When SnSiGe$_2$ (space group Pm) is calculated with GGA-PBEsol, the lattice constant a is 7.144 Å, the lattice constant b is 4.116 Å, the lattice constant c is 10.06 Å, the density is 4.919 g/cm³, the mean distance to the nearest neighbour is 2.461 Å and the β of the conventional cell is 90.10 °.